Computed values

We ran DFT (PBEsol) on a neutral v_Ta center in monoclinic HfN3NbTa [P2_1/m, #11] (24 atoms per supercell, pure elements as reference) and found that its defect formation energy is 0.59 eV. We ran LAK on the (010) surface plane of orthorhombic CaF4Mg [Cmmm, #65] (3.6 Å thick) (remark: doubtful: it includes the strain energy of another functional's geometry) and found that its surface energy is 0.86 J/m2. When the (100) surface plane of orthorhombic MoTaW [Fmm2, #42] (4.8 Å thick) is calculated with DFT (PBEsol), the theoretical band gap is 0.00 eV. When rhombohedral GaSeTeTl [R3m, #160] is calculated with PBE+D3(BJ), the energy of formation is -0.20 eV/atom. When the (110) surface plane of cubic IrO2 (iridium dioxide) [Pa-3, #205] (8.6 Å thick) is calculated with r2SCAN+D3(BJ)-ATM, the work function is 5.27 eV. We ran DFT (PBEsol) on orthorhombic AlGaNP [Pmn2_1, #31] and found that its bulk modulus is 114 GPa. We ran MACE-MPA-0 (machine-learned potential) on cubic AuCo3 [Pm-3m, #221] and found that its shear modulus (Hill average) is 83.72 GPa, its Young's modulus (Hill average) is 217.5 GPa, its highest zone-centre vibration of the computed cell is 199.8 cm⁻¹, its energy of mixing from Au and Co in the Fm-3m structure is 181.7 meV/atom, its Poisson's ratio (Hill average) is 0.299 and its longitudinal speed of sound in a polycrystal is 4.883 km/s. We ran DFT (PBE) on monoclinic CN5NbTa4W [Pm, #6] and found that its mean distance from Nb to its 3 nearest neighbours is 2.189 Å and its mean distance from W to its 3 nearest neighbours is 2.020 Å. We ran LDA (VWN) on a sheet of rhombohedral graphite (C) [R-3m] (1 layer) (remark: doubtful: it includes the strain energy of another functional's geometry) and found that its cleavage energy is 0.16 J/m2. We ran RPBE on a neutral v_O center (site 6 of 6) in monoclinic TiSiO4 (titanium orthosilicate) [P2, #3] (36 atoms per supercell, pure elements as reference) (remark: doubtful: it includes the strain energy of another functional's geometry) and found that its defect formation energy is 4.94 eV. When Ba2PbO4 [Pbam] is calculated with DFT (PBE), the energy of formation is -1.97 eV/atom. When monoclinic CoGeNiSi [P2_1/m, #11] is calculated with DFT (PBE), the energy of formation is -0.39 eV/atom. When an In_Si center (site 1 of 2) in monoclinic Ge2N8Si3Sn [C2, #5] (sublattice concentration 1/6) is calculated with DFT (PBEsol), the substitution energy is 4.66 eV. We ran optB88-vdW on a neutral C vacancy (next to 6 Ta) in Ta2NbC3 [P-3m1] (24-atom cell) and found that its density of states within about 0.4 eV of the Fermi level is 0.368 states/eV per atom. We ran DFT (PBE) on the (110) surface plane of zinc-blende boron phosphide [F-43m, #216] (16.1 Å thick) and found that its ionization energy is 5.50 eV. When a 2D sheet of Mo2Te6W is calculated with MACE-MPA-0+D3(BJ) (machine-learned potential) (remark: doubtful: the cell and its end members may not have kept one structure), the energy of mixing from MoTe2 and WTe2 as such sheets is 5.738 meV/atom.